{"compound": "orthorhombic BaSrAgGe3", "space_group": "Fmmm, no. 69", "method": "r²SCAN", "formation energy [eV/atom]": -0.61}
{"compound": "hexagonal FrScPo2", "space_group": "P63/mmc, no. 194", "method": "r²SCAN+rVV10", "formation energy [eV/atom]": -1.18}
{"compound": "trigonal RbVSbI6", "space_group": "P312, no. 149", "method": "r²SCAN+U+rVV10", "formation energy [eV/atom]": -0.77}
{"compound": "orthorhombic RbTlBe2F6", "space_group": "Imma, no. 74", "method": "r²SCAN", "formation energy [eV/atom]": -3.10}
{"compound": "tetragonal Rh3IrPt2", "space_group": "P4/mmm, no. 123", "method": "r²SCAN", "formation energy [eV/atom]": -0.04}
{"compound": "monoclinic Ca2MgGa3", "space_group": "Cm, no. 8", "method": "r²SCAN", "formation energy [eV/atom]": -0.47}
{"compound": "orthorhombic Sr2ScAs2", "space_group": "Ibam, no. 72", "method": "r²SCAN+rVV10", "formation energy [eV/atom]": -1.27}
{"compound": "monoclinic C8H4N2O2", "space_group": "P21/c, no. 14", "method": "r²SCAN+rVV10", "formation energy [eV/atom]": -0.13}
{"compound": "cubic Ru2AlSb", "space_group": "Fm-3m, no. 225", "method": "r²SCAN", "formation energy [eV/atom]": -0.36}
{"compound": "monoclinic K2TlNpCl6", "space_group": "P21/c, no. 14", "method": "r²SCAN+rVV10", "formation energy [eV/atom]": -2.15}
{"compound": "orthorhombic Mg5AuGa2", "space_group": "Pbam, no. 55", "method": "r²SCAN", "formation energy [eV/atom]": -0.26}
{"compound": "monoclinic CdNpBr6", "space_group": "C2/m, no. 12", "method": "r²SCAN+rVV10", "formation energy [eV/atom]": -1.37}
{"compound": "tetragonal AgBi2O4", "space_group": "P4/ncc, no. 130", "method": "r²SCAN", "formation energy [eV/atom]": -0.95}
{"compound": "cubic Cs4In3PuBr12", "space_group": "Im-3m, no. 229", "method": "r²SCAN+rVV10", "formation energy [eV/atom]": -1.56}
{"compound": "AgAu4Zn", "space_group": "C2/m", "method": "r²SCAN", "formation energy [eV/atom]": -0.10}
{"compound": "triclinic TaSbF10", "space_group": "P-1, no. 2", "method": "r²SCAN+rVV10", "formation energy [eV/atom]": -2.96}
{"compound": "monoclinic Ba2PdBr6", "space_group": "P21/c, no. 14", "method": "r²SCAN+rVV10", "formation energy [eV/atom]": -1.82}
{"compound": "cubic Ti2WAl", "space_group": "Fm-3m, no. 225", "method": "r²SCAN", "formation energy [eV/atom]": -0.27}
{"compound": "Ca2Au7Sn", "space_group": "P-4m2", "method": "r²SCAN", "formation energy [eV/atom]": -0.48}
{"compound": "PtRhSbO6", "space_group": "P-31c", "method": "r²SCAN", "formation energy [eV/atom]": -0.99}
{"compound": "monoclinic Ca4RhAu", "space_group": "C2/c, no. 15", "method": "r²SCAN", "formation energy [eV/atom]": -0.52}
{"compound": "Zr2PdPtCu2Al2", "space_group": "P-4m2", "method": "r²SCAN", "formation energy [eV/atom]": -0.71}
{"compound": "monoclinic Cs6AuH3Br2", "space_group": "C2/m, no. 12", "method": "r²SCAN+rVV10", "formation energy [eV/atom]": -0.84}
{"compound": "orthorhombic LaMn2PN", "space_group": "Cmcm, no. 63", "method": "r²SCAN", "formation energy [eV/atom]": -1.10}